DFT results

amorphous In-Ga-Zn-O (In:Ga:Zn = 1:1:4), In atom (bonded to 6 O; to 5 O without the defect; 1.85 Å from the defect) at an O vacancy (charge +2; the missing O was bonded to 2 In, 1 Ga and 1 Zn; nearest metals In at 1.9 Å, Zn at 2.0 Å, Ga at 2.4 Å, In at 2.6 Å and Zn at 3.2 Å)
functional: DFT (r2SCAN)
remark: such values missed their lab check, which had only other elements; a learned potential made the glass
nuclear quadrupole interaction constant C_Q(¹¹⁵In): 209 MHz
quadrupolar asymmetry: 0.58

amorphous InGaZnO4 of low density (4.75 g/cm³), In atom (bonded to 5 O; 2.49 Å from the defect) at an O vacancy (charge +2; the missing O was bonded to 3 In; nearest metals In at 2.3 Å, In at 2.5 Å, In at 2.7 Å, Ga at 3.2 Å and Ga at 3.6 Å)
functional: DFT (r2SCAN)
remark: such values missed their lab check, which had only other elements; a learned potential made the glass
nuclear quadrupole interaction constant C_Q(¹¹⁵In): -226 MHz
quadrupolar asymmetry: 0.84